Computed values

tetragonal Ca-Zn compound CaZn4 (space group I4/mmm, #139) by r²SCAN → absorption of a small sphere in water (400 to 700 nm) 27 μm²/μm³, absorption of a small sphere in water (700 to 1350 nm) 2.9 μm²/μm³
orthorhombic niobium nickel boride Nb2Ni3B2 (space group Cmmm, #65) by r²SCAN → absorption of a small sphere in water (400 to 700 nm) 12 μm²/μm³, absorption of a small sphere in water (700 to 1350 nm) 3.7 μm²/μm³
tetragonal Ta-Pd-Pt compound TaPd2Pt (space group I-4m2, #119) by r²SCAN → absorption of a small sphere in water (400 to 700 nm) 6.6 μm²/μm³, absorption of a small sphere in water (700 to 1350 nm) 3.0 μm²/μm³
monoclinic nickel cobalt selenide Ni2CoSe6 (space group C2/m, #12) by r2SCAN+rVV10 → absorption of a small sphere in water (400 to 700 nm) 18 μm²/μm³, absorption of a small sphere in water (700 to 1350 nm) 5.0 μm²/μm³
MgRu2Sn2 (space group P4/mbm) by r²SCAN → absorption of a small sphere in water (400 to 700 nm) 17 μm²/μm³, absorption of a small sphere in water (700 to 1350 nm) 5.7 μm²/μm³
orthorhombic Sr-Mg-Au-Ga compound SrMgAuGa2 (space group Imm2, #44) by r²SCAN → absorption of a small sphere in water (400 to 700 nm) 15 μm²/μm³, absorption of a small sphere in water (700 to 1350 nm) 6.6 μm²/μm³
tetragonal La-Rh-Pt-Ga compound LaRhPtGa2 (space group P4/nmm, #129) by r²SCAN → absorption of a small sphere in water (400 to 700 nm) 19 μm²/μm³, absorption of a small sphere in water (700 to 1350 nm) 5.1 μm²/μm³
monoclinic Pd-Pt-In compound Pd5Pt2In2 (space group C2/m, #12) by r²SCAN → absorption of a small sphere in water (400 to 700 nm) 20 μm²/μm³, absorption of a small sphere in water (700 to 1350 nm) 4.6 μm²/μm³